DFT results

r²SCAN+rVV10 gives a Re substitutional on Ni (ReNi) in L12 Ni3Ge (Pm-3m) (substitution level 1/24) a near-Fermi-level density of states (DOS, window half-width ≈ 0.4 eV) of 0.722 states/eV per atom. DFT-LDA gives a Ta substitutional on Mo (TaMo) in A15 Mo3Ge (Pm-3n) (substitution level 1/24) a near-Fermi-level density of states (DOS, window half-width ≈ 0.4 eV) of 0.502 states/eV per atom. r2SCAN meta-GGA gives In substituting for Al in Ti2MoAlC2 (P63mc) (1 in 8) a near-Fermi-level density of states (DOS, window half-width ≈ 0.4 eV) of 0.340 states/eV per atom. r²SCAN+SOC gives Nb5C2 (C2/c) a near-Fermi-level density of states (DOS, window half-width ≈ 0.4 eV) of 0.586 states/eV per atom. HSE06 hybrid DFT predicts that a Nb substitutional on vanadium (Nb_V) in VMoPtNi (Pmmm) (substitution level 1/8) has a near-Fermi-level density of states (DOS, window half-width ≈ 0.4 eV) of 0.601 states/eV per atom. r2SCAN meta-GGA gives a Sr substitutional on La (SrLa) in La2AuIn8 (P4/mmm) (substitution level 1/8) a near-Fermi-level density of states (DOS, window half-width ≈ 0.4 eV) of 0.421 states/eV per atom. DFT-LDA predicts that Ta4SbS7 (P-3m1) (long dopant–dopant distance) has a near-Fermi-level density of states (DOS, window half-width ≈ 0.4 eV) of 0.705 states/eV per atom. HSE06 hybrid DFT predicts that U2Ni12P7 (P-6) has a near-Fermi-level density of states (DOS, window half-width ≈ 0.4 eV) of 0.397 states/eV per atom, a spin polarisation of the electronic states near the Fermi level of -0.80 % and a largest local spin magnetic moment μ_spin of 2.003 Bohr magnetons.